Computed values

[r2SCAN ΔSCF on HSE06 geometries] orthorhombic Hf0.5Zr0.5O2(100) on amorphous SiO2, Hf atom (bonded to 7 O at 2.03 to 2.23 Å; 6.4 Å into the orthorhombic Hf0.5Zr0.5O2 from the interface) in a stack (remark: atoms' shifts narrowly missed their lab check; one small model of the interface; the alloy is an ordered stand-in; the frozen core made Hf's shifts 21% too large in test molecules): core-level Hf 4f binding-energy shift (relative to the mean line inside the orthorhombic Hf0.5Zr0.5O2) = 0.04 eV
[r2SCAN+rVV10] initially bare HfO₂(-111) (monoclinic phase) + 3.1 HCl/nm² adsorbed, 1.31 nm² surface cell (remark: a rebuilt layer, which a real surface needn't reach; from a provisional projection): mean Cl-Hf ICOHP (added Cl bonded to 1 Hf) = -4.23 eV, mean Cl-Hf bond order ICOBI (added Cl bonded to 1 Hf) = 0.65